rev-vdW-DF2 run on α-cristobalite SiO2(101) with 4.9 single silanols per nm², band of the bend of OH bonded to Si (mixed with the Si-O stretch of OH bonded to Si; one mode per cell) at the reacting site before the step O-HfCl3* + MeOH → O-HfCl2(OMe)* + HCl (earlier: HfCl4 binds at O-H and loses Cl as HCl), 1.6 nm² cell (remark: not checked against measurements) finished: IIR per cell (E ⊥ surface) = 53 km/mol